Computed values

According to SevenNet-0 (machine-learned potential), Sc2N [R-3m, rhombohedral] (remark: without LO-TO splitting) has a highest-frequency Γ mode without LO–TO splitting of 495 cm⁻¹.

At the r2SCAN level, GaCuTa4 [P4/mcc, tetragonal] shows a density of electronic states g(E) within roughly 0.4 eV on either side of the Fermi level of 0.687 states/eV per atom.

At the r2SCAN level, the (1 0 0) facet of K2HOBr [P21/m, monoclinic] (film thickness 19.0 Å) shows an ionization potential (IP) of 4.70 eV.

At the HLE17 level, C replacing B (CB) in Pt8CaSrB2 [P6/mmm, hexagonal] (doped with 16.7% carbon) shows a density of electronic states g(E) within roughly 0.4 eV on either side of the Fermi level of 0.355 states/eV per atom.

According to SevenNet-0 (machine-learned potential), Se replacing O (SeO) in NbHfBa2O6 [I4/mmm, tetragonal] (site fraction 1/18) has a substitution energy E_sub of 4.72 eV.

At the LDA level, a neutral P-site vacancy (VP) (next to 4 S) in Tl2LaP2S7 [C2/m, monoclinic] (24-atom host supercell) (remark: doubtful) shows a calculated largest spacing between adjacent energy levels near the Fermi level of 0.523 eV.

According to r2SCAN+D3(BJ), a sheet of ZrS2Br2 [P-1, triclinic] (thickness 1 layer) has a calculated energy gap of 1.89 eV.

According to r2SCAN+rVV10, the (0 1 0) facet of K2S2O5 [P21/m, monoclinic] (film thickness 9.2 Å) has a calculated minimum direct band gap of 3.602 eV.

According to LDA+U, Ni replacing Al (NiAl) in pseudobrookite-type aluminum titanate (doped with 25% nickel) (remark: doubtful) has a calculated largest spacing between adjacent energy levels near the Fermi level of 0.512 eV.

At the rVV10 level, Br replacing Te (BrTe) (site 2 of 5) in ordered PtS0.75Te1.25 [P3m1, trigonal] (site fraction 1/20) shows a density of electronic states g(E) within roughly 0.4 eV on either side of the Fermi level of 0.398 states/eV per atom.

According to SOGGA, W substituting for Ti in TiCuSn4 [P4/mcc] (1 in 4) has a density of electronic states g(E) within roughly 0.4 eV on either side of the Fermi level of 0.583 states/eV per atom.

According to MN15, LaSr2NaS4 [P2/m, monoclinic] has a calculated largest spacing between adjacent energy levels near the Fermi level of 3.858 eV and a calculated E_LUMO − E_HOMO of 3.858 eV.

According to PBEsol, a neutral Zr-site vacancy (VZr) (site 1 of 2) in zirconium disulfide [C2/m, monoclinic] (S-rich environment, 36 atoms per supercell) has a formation energy E_f of 2.97 eV.

According to optB88-vdW, the (0 1 0) facet of Ga2Mg5Ba [Immm, orthorhombic] (film thickness 12.2 Å) has a work function φ of 3.41 eV.

According to LDA, the (1 1 0) facet of Pt3La3P2 [Cmcm, orthorhombic] (film thickness 7.8 Å) has a calculated energy gap of 0.00 eV.

At the HISS level, the (11-20) facet of Cu3Ni2Pt [P3m1, trigonal] (film thickness 7.8 Å) shows a calculated energy gap of 0.00 eV.

According to PET-OMat-S (machine-learned potential), Ga5Sc4Ca [P4/mmm, tetragonal] has a V/N of 20.0 Å³/atom.

At the r2SCAN level, the (010) surface of Ag2SiTe3 [Cmc21] (7.6 Å film) shows an ionization potential (IP) of 5.36 eV.

At the r2SCAN+SOC level, the (1 1 0) facet of AuNbZr2 [P4/mmm, tetragonal] (film thickness 4.8 Å) (remark: doubtful) shows a density of electronic states g(E) within roughly 0.2 eV on either side of the Fermi level of 1.171 states/eV per atom.

At the r2SCAN level, TiW2SiC4 [P3m1, trigonal] shows a length of lattice vector a of 3.203 Å, a lattice parameter c of 11.01 Å, a volumetric mass density of 8.345 g/cm3, an avg. NN distance rNN of 1.958 Å and a shortest interatomic contact of 1.907 Å.

According to r2SCAN, Au replacing Cd (AuCd) in SnCd2Se4 [I-42m, tetragonal] (site fraction 1/10) has a total spin moment ms of the cell of 1 μB and a maximum local spin moment of 0.226 μB.

At the r2SCAN+rVV10 level, the (100) surface of UO3 [P212121] (7.8 Å film) shows an ionization potential (IP) of 7.66 eV.

According to r2SCAN, Si replacing In (SiIn) in InMgSr3 [C2/c, monoclinic] (site fraction 1/6) has a density of electronic states g(E) within roughly 0.4 eV on either side of the Fermi level of 0.656 states/eV per atom.

At the PBEsol level, the (1 0 0) facet of AlZn2AgSe4 [I-42m, tetragonal] (film thickness 8.6 Å) shows a surface formation energy of 0.66 J/m².